Computed values

formula & system & method & remark & result \\
\hline
free-standing ZrO₂ slab (parent phase: tetragonal P42/nmc, orientation: (110), cation layers: 4) & (a, b, c) = (3.6, 3.6, 5.2) Å for indexing, 2:1 F-for-O exchange on both faces, 2 O replaced per face per 26 Å² cell & r2SCAN+rVV10 & not checked against measurements; the film left that phase as it relaxed, and what it became depends on the search & average net cation charge from Bader analysis in cation layer 1 from the surface, mean of both surfaces 2.78 e; average net cation charge from Bader analysis in cation layer 2 from the surface, mean of both surfaces 2.68 e \\
free-standing (110) slab of monoclinic (P21/c) Hf₀.₅Zr₀.₅O₂ with 10 cation layers & Hf and Zr ordered on alternating planes, unpassivated & r2SCAN+rVV10 & not checked against measurements & average Bader charge on the cations of cation plane 1, counting from the surface of higher vacuum energy 2.59 e; average Bader charge on the cations of cation plane 2, counting from the surface of higher vacuum energy 2.64 e; average Bader charge on the cations of cation plane 3, counting from the surface of higher vacuum energy 2.66 e; average Bader charge on the cations of cation plane 4, counting from the surface of higher vacuum energy 2.66 e; average Bader charge on the cations of cation plane 5, counting from the surface of higher vacuum energy 2.66 e; average Bader charge on the cations of cation plane 6, counting from the surface of higher vacuum energy 2.66 e \\
a free-standing (101) film of 8 cation layers cut from polar orthorhombic (Pca21) HfO2 & polar axis c, with 2 × (O replaced by 2 F) on each face per 36 Å² cell & r2SCAN+rVV10 & not checked against measurements; it may have no barrier to the lower form; only metastable & average cation Bader charge in cation layer 1 (counted from the positive polar surface) 2.67 e; average cation Bader charge in cation layer 2 (counted from the positive polar surface) 2.68 e; average cation Bader charge in cation layer 3 (counted from the positive polar surface) 2.66 e; average cation Bader charge in cation layer 4 (counted from the positive polar surface) 2.67 e; average cation Bader charge in cation layer 5 (counted from the positive polar surface) 2.66 e; average cation Bader charge in cation layer 6 (counted from the positive polar surface) 2.66 e \\
β-Ga₂O₃ film (C2/m phase, (001) orientation, free-standing, 6 cation layers) & indexing cell 12.2 × 3.0 × 5.8 Å, biaxial strain: -2%, adsorbates: none & r2SCAN+rVV10 & not checked against measurements & average net cation charge from Bader analysis in cation layer 1 from the surface, mean of both surfaces 1.89 e; average net cation charge from Bader analysis in cation layer 2 from the surface, mean of both surfaces 1.95 e; average net cation charge from Bader analysis in cation layer 3 from the surface, mean of both surfaces 1.96 e \\
freestanding ZnO thin film with (112̄0) orientation and 6 cation layers derived from the wurtzite structure (P63mc) & nothing adsorbed on either face & r2SCAN+rVV10 & not checked against measurements & average net cation charge from Bader analysis in cation layer 1 from the surface, mean of both surfaces 1.22 e; average net cation charge from Bader analysis in cation layer 2 from the surface, mean of both surfaces 1.26 e; average net cation charge from Bader analysis in cation layer 3 from the surface, mean of both surfaces 1.26 e \\
4-cation-layer rutile (P42/mnm) TiO₂(110) slab in vacuum & 2×1 cell, with 2 × (O replaced by 2 F) on each face per 38 Å² cell & r2SCAN+rVV10 & not checked against measurements & average net cation charge from Bader analysis in cation layer 1 from the surface, mean of both surfaces 2.39 e; average net cation charge from Bader analysis in cation layer 2 from the surface, mean of both surfaces 2.36 e \\
free-standing α-Al₂O₃(011̄2) slab (corundum, R3̄c) with 8 cation layers & top and bottom surfaces each with 1 NH₃ added per 24 Å², Miller indices of the 4.8 × 4.8 × 13.0 Å cell & r2SCAN+rVV10 & not checked against measurements & average net cation charge from Bader analysis in cation layer 1 from the surface, mean of both surfaces 2.50 e; average net cation charge from Bader analysis in cation layer 2 from the surface, mean of both surfaces 2.51 e; average net cation charge from Bader analysis in cation layer 3 from the surface, mean of both surfaces 2.52 e; average net cation charge from Bader analysis in cation layer 4 from the surface, mean of both surfaces 2.52 e \\
(001)-cut slab of alpha-PbO₂-type GeO₂ (Pbcn) with 3 cationic layers and vacuum on both sides & hkl relative to a 4.3 Å × 5.3 Å × 4.8 Å cell, unpassivated & r2SCAN+rVV10 & not checked against measurements; it may have no barrier to the lower form; only metastable & average net cation charge from Bader analysis in cation layer 1 from the surface, mean of both surfaces 2.44 e; average net cation charge from Bader analysis in cation layer 2 from the surface, mean of both surfaces 2.59 e \\
free-standing rs-MgO(210) (bulk space group Fm-3m, thickness of 19 cation layers) & nothing adsorbed on either face & r2SCAN+rVV10 & not checked against measurements & average net cation charge from Bader analysis in cation layer 1 from the surface, mean of both surfaces 1.67 e; average net cation charge from Bader analysis in cation layer 2 from the surface, mean of both surfaces 1.66 e; average net cation charge from Bader analysis in cation layer 3 from the surface, mean of both surfaces 1.67 e; average net cation charge from Bader analysis in cation layer 4 from the surface, mean of both surfaces 1.67 e; average net cation charge from Bader analysis in cation layer 5 from the surface, mean of both surfaces 1.67 e; average net cation charge from Bader analysis in cation layer 6 from the surface, mean of both surfaces 1.67 e \\
4-cation-layer rutile (P42/mnm) SnO₂(110) slab in vacuum & relaxed in-plane lattice parameters, as-cut surface areas, clean surfaces & r2SCAN+rVV10 & not checked against measurements & average net cation charge from Bader analysis in cation layer 1 from the surface, mean of both surfaces 2.52 e; average net cation charge from Bader analysis in cation layer 2 from the surface, mean of both surfaces 2.60 e \\